PBEsol run on Sc5InN6(100) surface (space group C2/m), 4.8 Å film finished: mean distance to the nearest neighbour = 2.199 Å, distance between the film's outermost nuclei = 3.205 Å, shortest distance between two atoms = 2.156 Å
r²SCAN run on chalcopyrite ZnSiP2(110) surface (space group I-42d), 5.7 Å film finished: mean distance to the nearest neighbour = 2.225 Å, distance between the film's outermost nuclei = 4.459 Å, shortest distance between two atoms = 2.129 Å
PBE run on ordered In0.6Al0.4As0.8Sb0.2(11-20) surface (space group R3m), 8.6 Å film finished: mean distance to the nearest neighbour = 2.576 Å, distance between the film's outermost nuclei = 7.803 Å, shortest distance between two atoms = 2.459 Å
PBEsol run on InSb3Se4S2, atomically thin sheet finished: mean distance to the nearest neighbour = 2.706 Å, height between the outermost atoms = 6.520 Å, lattice constant a = 3.929 Å, lattice constant b = 6.878 Å, mean distance from S to its 6 nearest neighbours = 2.860 Å
PBEsol run on MoPt2, (001)-oriented slab, about 12 Å thick, with Ag for the outermost Pt finished: mean distance to the nearest neighbour = 2.712 Å, height between the outermost atoms = 11.33 Å, distance from a replaced site to the nearest atom of the rest of the film = 2.846 Å
PBEsol run on Ag2InSn(010) surface (space group P2_1/m), 7.4 Å film finished: mean distance to the nearest neighbour = 2.847 Å, distance between the film's outermost nuclei = 5.189 Å, shortest distance between two atoms = 2.781 Å
PBEsol run on FeTi2S4(001) surface (space group C2/m), 15.2 Å film finished: mean distance to the nearest neighbour = 2.279 Å, distance between the film's outermost nuclei = 14.62 Å, shortest distance between two atoms = 2.215 Å
PBEsol run on LiCuO2(100) surface (space group C2/m), 12.5 Å film finished: mean distance to the nearest neighbour = 1.892 Å, distance between the film's outermost nuclei = 10.62 Å, shortest distance between two atoms = 1.830 Å
PBE run on SiO2, (0001) film, about 9 Å thick, with Se for the outermost O finished: mean distance to the nearest neighbour = 1.687 Å, height between the outermost atoms = 10.35 Å, distance from a replaced site to the nearest atom of the rest of the film = 2.081 Å
PBEsol run on wurtzite CdTe (space group P63mc), (10-10) surface, 4.0 Å film finished: mean distance to the nearest neighbour = 2.738 Å, distance between the film's outermost nuclei = 2.064 Å, shortest distance between two atoms = 2.738 Å
PBEsol run on rock-salt InN (space group Fm-3m), (001) surface, 18.6 Å film finished: mean distance to the nearest neighbour = 2.315 Å, distance between the film's outermost nuclei = 16.25 Å, shortest distance between two atoms = 2.302 Å
PBEsol run on VN, (11-20)-oriented slab, about 8 Å thick, with W for the outermost V (remark: doubtful) finished: mean distance to the nearest neighbour = 2.013 Å, height between the outermost atoms = 6.809 Å, distance from a replaced site to the nearest atom of the rest of the film = 1.976 Å